Computed values

non-crystalline SiO2 with 4.1 surface OH groups per square nanometer, reaction O-H* + Hf(MeCp)2Me(OMe) → O-Hf(MeCp)2(OMe)* + CH4 (Hf(MeCp)2Me(OMe) = methoxo(methyl)bis(methylcyclopentadienyl)hafnium) at a full inhibitor layer of trimethoxy(propyl)silane (bound by Si(nPr)(OMe)3 + H* → SiC5H13O2* + CH4O; 2.8 per nm²), less one molecule per cell,, in-plane cell area 1.45 nm² | HSE06-D3(BJ)//r2SCAN+rVV10 (remark: not checked against measurements; an unconfirmed saddle; one patch of a glass that a learned potential made; the slab has a lower form) | transition-state energy (relative to the separated reactants): 0.38 eV | activation barrier (from the adsorbed state): 1.28 eV | shift of the transition-state energy by the inhibitor (inhibited less uninhibited surface, each at its best site): 1.18 eV